[PET-MAD-S 1.6 (machine-learned potential)] AlCu₂InO₄ (Pmma, orthorhombic), Mg_Cu (site 1 of 2), 1 in 8: substitution energy = -1.50 eV
[vdW-DF3-opt2] MoNb₈V₂ (C2/m, monoclinic): calculated E_gap = 0.00 eV
[HSE06+D3] Bi₂I₂STe (Pm, monoclinic), two-dimensional crystal, 3 layers: calculated smallest direct gap = 1.557 eV
[HSE06] Hf3Ti2NbCoSb2 (Amm2): DOS within ~0.4 eV of E_F = 0.466 states/eV per atom, formation energy referenced to the P6̄2m phases of Hf₃Ti₃CoSb₂ and Hf₃Nb₃CoSb₂ = -4.629 meV per atom
[r2SCAN] CaWO4 (P2/c), (010) surface, 17.3 Å film: EA = 3.64 eV
[PET-MAD-S 1.6 (machine-learned potential)] NbRu₃Ta₂ (P4/mmm, tetragonal): K_0 = 195 GPa
[PBEsol] RuPt2Ni2Al5 (P4mm): stiffness matrix element C33 = 261.7 GPa, stiffness matrix element C44 = 106.7 GPa, ν_VRH = 0.328, longitudinal wave speed c_L in a polycrystal = 5.557 km s⁻¹, aggregate shear-wave velocity V_S = 2.814 km s⁻¹, Debye characteristic temperature from elastic data = 398.7 K
[PBEsol] Bi₂CoNiZr₂ (P4̄m2, tetragonal): DOS within ~0.4 eV of E_F = 0.508 states/eV per atom, shear modulus (VRH average) = 61.67 GPa, Hill-averaged Young's modulus = 159.2 GPa, ν_VRH = 0.290, longitudinal wave speed c_L in a polycrystal = 4.530 km s⁻¹, aggregate shear-wave velocity V_S = 2.462 km s⁻¹